* substitutional Mn on the Al site of the Σ9(221)[11̄0] symmetric tilt grain boundary in CsCl-type NiAl, solute concentration per unit boundary area: 4.06 nm⁻²: LDA + Landauer transport (remark: the same calculation in r2SCAN missed its lab check on pure metals' clean boundaries; a lower structure may exist; the functionals differ widely on the added resistance; what a magnetic solute adds depends strongly on the functional; may not be converged) specific resistance of one spin channel alone (spin up) 2.31 fΩ m², specific resistance of one spin channel alone (spin down) 2.52 fΩ m²